First-principles data

CdTe, Cd-site vacancy, overall spin moment 0 μB when the defect charge is 0, 1 μB when it is -1 | HSE06 (remark: one charge is never the lowest (negative U); one vibration describes it poorly; such barriers missed their lab check, and real ones can be far lower) | classical capture barrier from the configuration-coordinate curves (electron capture at charge 0) 0.13 eV
β-Si3N4, Si-site Ge neighboring interstitial H, total magnetic moment 1 μB for q = -2 and 0 μB for q = -3, metastable configuration at q = -2 | HSE06 (remark: it has rearranged away from the named sites; one charge is never the lowest (negative U); the pair isn't bound at some charges; such barriers missed their lab check, and real ones can be far lower) | classical capture barrier from the configuration-coordinate curves (electron capture at charge -2) 0.02 eV | Marcus capture barrier (electron capture at charge -2) 0.01 eV | Marcus capture barrier (hole capture at charge -3) 1.59 eV